First-principles data

Bi2SnTe4 in R-3m, #166 by rev-vdW-DF2 -> crystal density 7.32 g/cm³, energy relative to competing phases -5 meV atom⁻¹ [experiment: density 7.49 g/cm³ (trigonal, calculated from lattice parameters)]
discandium carbide (Sc2C) in P-3m1, #164, no spin by r²SCAN+rVV10 -> crystal density 3.15 g/cm³, cohesive energy (E_coh) 5.92 eV per atom, density of states at the Fermi level 0.798 per eV per atom
La4Mg in I4/mmm by optB86b-vdW -> crystal density 5.81 g/cm³, energy relative to competing phases 16 meV atom⁻¹, density of states at the Fermi level 1.51 per eV per atom
MgMo3S4 in P-1, #2 by r2SCAN -> crystal density 5.15 g/cm³, energy relative to competing phases -16 meV atom⁻¹, cohesive energy (E_coh) 4.79 eV per atom
MgIn3 in Pm-3m, #221 by r2SCAN -> crystal density 6.30 g/cm³, energy relative to competing phases 15 meV atom⁻¹, cohesive energy (E_coh) 2.30 eV per atom, density of states at the Fermi level 0.32 per eV per atom
Cu2MgSiSe2S2 in C2, #5 by r²SCAN+rVV10 -> crystal density 4.18 g/cm³, energy relative to competing phases 27 meV atom⁻¹, cohesive energy (E_coh) 4.03 eV per atom
Mg30CdZnO32 in P4/mmm, #123 by r2SCAN -> crystal density 3.90 g/cm³, energy relative to competing phases 17 meV atom⁻¹, cohesive energy (E_coh) 5.12 eV per atom
La3AgSiS7 in P63, #173 by r2SCAN -> crystal density 4.65 g/cm³, energy relative to competing phases -32 meV atom⁻¹, cohesive energy (E_coh) 5.19 eV per atom
rocksalt germanium telluride by rev-vdW-DF2 -> crystal density 6.16 g/cm³, energy relative to competing phases 15 meV atom⁻¹ [experiment: density 5.97 g/cm³ (NaCl type, solid at the melting point)]
Ti2SnO6 in C2/m, #12 by r²SCAN+U -> crystal density 5.63 g/cm³, energy relative to competing phases 142 meV atom⁻¹
Rb2TiTe2Se in P-1, #2 by r²SCAN+rVV10 -> crystal density 3.93 g/cm³, energy relative to competing phases 25 meV atom⁻¹, cohesive energy (E_coh) 3.59 eV per atom
HfRh in Pm-3m, #221 by r2SCAN -> crystal density 13.56 g/cm³, cohesive energy (E_coh) 6.78 eV per atom, density of states at the Fermi level 0.864 per eV per atom